According to HSE, F incorporated on the O sublattice adjacent to Ti incorporated on the Zr sublattice in monoclinic ZrO2 (charge -1, spin 1, on the O site with 3 Zr at a mean 2.09 Å, about C1 symmetry, nucleus: Zr with 7 O at 2.09 to 2.27 Å, 3.28 Å from the atom with the most spin) (remark: not checked against measurements) has a ⁹¹Zr nuclear quadrupole coupling constant (NQCC) of 14.5 MHz and a quadrupole asymmetry parameter of 0.72.
At the HSE level, F incorporated on the O sublattice adjacent to La incorporated on the Hf sublattice in HfZrO4 [Pc, #7] (polar orthorhombic phase, Hf and Zr in alternate (001) planes, charge +1, spin 1/2, on the O site with 1 Hf and 2 Zr at a mean 2.11 Å, about C1 symmetry, nucleus: Zr with 7 O at 2.01 to 2.35 Å, 2.11 Å from the atom with the most spin) (remark: a lower, rearranged state exists) shows a ⁹¹Zr nuclear quadrupole coupling constant (NQCC) of -16.2 MHz, a quadrupole asymmetry parameter of 0.77, a net spin within the atom's Voronoi cell of -0.012 electrons, a local s-channel spin population (PAW-sphere projection) of -0.003 electrons and a d-orbital spin population in the atom's PAW sphere of -0.009 electrons.